DFT results

At the RPBE//r²SCAN+rVV10 level, the reaction Si* + NbF5(g) → [1 Nb in Si's place, with 1 F adsorbed]* + SiF4(g) at a top Si atom (originally bonded to 4 O) on amorphous SiO2 with 1.4 free OH per nm² (1.45 nm² cell) (remark: not checked against measurements; a state may be metastable; another Si also takes a fifth neighbour, which the equation doesn't show; one patch of a glass that a learned potential made; the site is in a strained three-membered ring; the surface is metastable, as it has a lower form) shows a conversion reaction energy of -0.56 eV. According to r²SCAN+rVV10, the reaction La* + TiF4(g) → [1 Ti in La's place, with 1 F adsorbed]* + LaF3(g) at a top La atom (originally bonded to 6 O) on clean h-La2O3(0001) (lateral cell area of 1.20 nm²) (remark: not checked against measurements) has a conversion reaction energy of 0.24 eV. At the r²SCAN+rVV10 level, the reaction Ti* + NbCl5(g) → [1 Nb in Ti's place, with 1 Cl adsorbed]* + TiCl4(g) at a top Ti atom (originally bonded to 5 O) on anatase TiO2(101) without adsorbates (lateral cell area of 1.55 nm²) (remark: not checked against measurements) shows a conversion reaction energy of -0.91 eV. According to HSE06-D3(BJ)//r²SCAN+rVV10, the reaction Ni* + ZrCl4(g) → [1 Zr in Ni's place, with 2 Cl adsorbed]* + NiCl2(g) at a top Ni atom (originally bonded to 5 O) on bare NiO(100) (1.38 nm² cell) (remark: not checked against measurements) has a conversion reaction energy of -1.76 eV.